Calculated properties

formula  symmetry  case  theory  remark  electron effective mass m* [m₀]  experiment
strontium tin oxide  #74  +2% biaxial strain in the (100) plane, other dimensions held  mBJ  -  0.35  -
Al1 As3 Ga3 P1  #156  +1% biaxial strain in the (10-10) plane  r2SCAN  -  0.12  -
Cl7 F1 Ge2 Sn1  #8  -  r²SCAN+rVV10  -  0.73  -
C3 Ge1 Si2  #8  +1.6% biaxial strain in the (100) plane  GFN1-xTB (tight binding)  -  0.76  -
cubic CaSiO3 perovskite  Pm-3m  -2.25% biaxial strain in the (001) plane  LDA  -  0.41  -
BiBr3  P21/c  -  vdW-DF2  -  0.66  -
Ba1 Ca1 H1 N1  #186  -1.2% uniaxial strain along [0001]  vdW-DF-cx  doubtful  2.98  -
O4 Pb1 W1  #198  -  PBEsol  -  3.00  -
B1 C5 Cl2 Mn1 O5  #43  at 2 GPa  r²SCAN+rVV10  -  1.98  -
LiNbRhTl  F-43m  -  MS0  doubtful  0.75  -
Ge3 O8 Sn5  #99  -  rev-vdW-DF2  -  0.28  -
1T-stannic selenide  -  +0.75% biaxial strain in the (10-10) plane  r²SCAN+D3(BJ)  -  0.34  unstrained SnSe2 (trigonal, P-3m1): electron mass = 0.4 m_e
SnGeS2Se2  Cm  -1% biaxial strain in the (100) plane  HSE06+D3  doubtful  0.41  -
Ag1 F6 Pt1 Rb1  #149  -  PBEsol  doubtful  5.01  -
B1 Te1  #42  +2.25% shear strain between [010] and [100]  rev-vdW-DF2  doubtful  0.30  -
Cl  Pbca  at 2 GPa  r²SCAN+rVV10  -  1.15  -